At the GGA-PBE level, ordered CoGe₀.₂₅Si₀.₇₅ in R3 shows a formation energy of -0.49 eV/atom.
According to DFT-LDA, PbSi₄C₅ in R3m (remark: doubtful: it includes the strain energy of another functional's geometry) has a formation energy of 0.28 eV/atom.
At the GGA-PBE level, NaCaIn3P4 in P-43m shows a formation energy of -0.34 eV/atom.
According to LAK, ordered K₀.₅Li₀.₅BiO₃ in R3 (remark: doubtful: it includes the strain energy of another functional's geometry) has a formation energy of -1.26 eV/atom.